- Tm₃Co₂Ge₄ (C2/m): r2SCAN mean Bader charge on thulium atoms 1.55 e, mean Bader charge on cobalt atoms -0.40 e, mean Bader charge on germanium atoms -0.97 e
- Sr₃GeO₅ (I4/mcm): r2SCAN mean Bader charge on strontium atoms 1.60 e, mean Bader charge on germanium atoms 2.36 e, mean Bader charge on oxygen atoms -1.43 e
- Sc₂AuAs (Cmcm): r2SCAN mean Bader charge on scandium atoms 1.66 e, mean Bader charge on gold atoms -1.59 e, mean Bader charge on arsenic atoms -1.74 e
- RbAsF₄ (P2₁): r2SCAN mean Bader charge on rubidium atoms 0.93 e, mean Bader charge on arsenic atoms 2.04 e, mean Bader charge on fluorine atoms -0.74 e